{"compound": "IrRu3Sc2", "space_group": "R-3m, No. 166", "system": "constrained to the Sc2Fe3Ir lattice", "method": "PBEsol", "lowest ω_opt(Γ) (< 0 if imaginary) [1/cm]": 72.18}